When LuYAl2O6 in #146 is calculated with DFT-r2SCAN, the hole self-trapping energy is 0.54 eV and the depth of the self-trapped hole's level is 1.75 eV.

We ran r²SCAN+rVV10 on ThOCl in R-3m and found that its density is 7.18 g/cm³ and its cohesive energy is 6.72 eV/atom.

We ran DFT-PBE on LuZr3(111) in #221 and found that its surface energy is 1.28 J/m².

When TaMnFeSi in F-43m is calculated with DFT-r2SCAN, the net moment is 0.00 μB per atom.

When half-Heusler ThPtSn(100) (terminated at a different atomic plane) is calculated with r²SCAN+rVV10 (remark: may be polar), the surface energy is 1.58 J/m².

When Au3PO4 in #15 is calculated with DFT-r2SCAN, the energy of formation is -0.89 eV per atom.

When CuSe3I in Pmna is calculated with DFT-HSE06, the calculated least direct gap is 1.93 eV. As measured, CuSe3I (R-3m) has a band gap of 1.95 eV.

When H|Si2|H with 11.5×10¹² electrons per cm² is calculated with VASP (PBE, rigid bands), the Stark shift of the gap is -6 meV, the gate voltage is 1.98 V and the capacitance-equivalent thickness is 1.70 nm.

When CuIn5Se8 in #111 is calculated with r²SCAN+rVV10, the energy of formation is -0.63 eV per atom.

We ran our DFT code (PBEsol) on SiC: 4H-SiC with 2 N and 1 H added, and 3 C removed, in charge state +1, structure e4a4a5 and found that its energy from the start is -2.05 eV.

When CsBr2F in #123 is calculated with DD-r²SCANH with spin-orbit coupling, the excess of the least direct gap over the band gap by DD-r2SCANH is 0.00 eV.

When BN: monolayer hexagonal BN with 1 C, 1 O and 1 H added, and 1 B and 2 N removed, structure 429fde is calculated with our DFT code (PBEsol), the energy from the start is -2.69 eV.

We ran DFT-r2SCAN on Ca3S2F2 in #166 and found that its volume is 18.9 Å³ per atom.

When ZrSn3O8 in P2 is calculated with DFT-r2SCAN, the net moment is 0.00 μB per atom.

When Ca in 30 nm of Ga19In17N36 is calculated with HSE06 with charge correction, with the valence edge from PBE+U shifted to HSE06, the level above the valence edge is 0.5151 eV.

When RhPdAl2 in Fm-3m is calculated with DFT-r2SCAN, the net moment is 0.00 μB per atom.